Simulation summary

orthorhombic VK2As2 [Ibam, no. 72], for T = 600 K / r²SCAN+rVV10 / frequency below which phonons contribute 50% of κL in 100 nm grains 50 cm-1 / frequency below which phonons contribute 90% of κL in 100 nm grains 274 cm-1
La4N2Se3 [C2/c], at 600 K / r²SCAN+rVV10 / frequency below which phonons contribute 50% of κL in 100 nm grains 50 cm-1 / frequency below which phonons contribute 90% of κL in 100 nm grains 170 cm-1
orthorhombic SnZnCuO4 [Imma, no. 74], for T = 300 K / r2SCAN meta-GGA / frequency below which phonons contribute 50% of κL in 100 nm grains 86 cm-1 / frequency below which phonons contribute 90% of κL in 100 nm grains 249 cm-1
Pt4SeS3 [P-4m2], at 600 K / r2SCAN meta-GGA / frequency below which phonons contribute 50% of κL in 100 nm grains 73 cm-1 / frequency below which phonons contribute 90% of κL in 100 nm grains 137 cm-1